Computed values

DFT (r2SCAN) gives the barium tin oxide Ba<sub>3</sub>SnO<sub>4</sub> [Pmn2<sub>1</sub>] (remark: signs depend on the cell's orientation) a SHG coefficient d<sub>31</sub> of 2.77 pm/V, a SHG coefficient d<sub>33</sub> of -1.78 pm/V and a SHG coefficient d<sub>32</sub> of 0.95 pm/V.

DFT (r2SCAN) gives molybdenum dibromide dioxide (MoO<sub>2</sub>Br<sub>2</sub>) [Cc] (remark: signs depend on the cell's orientation) a SHG coefficient d<sub>31</sub> of -8.73 pm/V, a SHG coefficient d<sub>11</sub> of 8.01 pm/V, a SHG coefficient d<sub>33</sub> of -5.62 pm/V, a SHG coefficient d<sub>13</sub> of -4.35 pm/V, a SHG coefficient d<sub>32</sub> of 2.47 pm/V and a SHG coefficient d<sub>12</sub> of -0.46 pm/V.